{"formula": "HfPt₇", "sg": "I4/mmm, tetragonal", "case": "(100) surface, 7.9 Å slab", "xc": "r2SCAN+SOC", "remark": "doubtful: it includes the strain energy of another functional's geometry", "γ_surf [J m⁻²]": 2.20}